TiMoGe2 (P-6m2, hexagonal), under biaxial strain of +0.8% in the (0001) plane by SevenNet-l3i5 (machine-learned potential) -> average volume per atom 16 Å3/atom
SnO (Pmn21, orthorhombic), under biaxial strain of -2.4% in the (010) plane by HSE06@PBE -> computed minimum direct band gap 2.600 eV [expt.: unstrained SnO (P4/nmm): smallest direct gap 2.5 eV]